{"formula": "MgFeGe", "sg": "P4/nmm", "case": "(001) slab", "xc": "r2SCAN+rVV10", "surface energy [J/m2]": 1.03}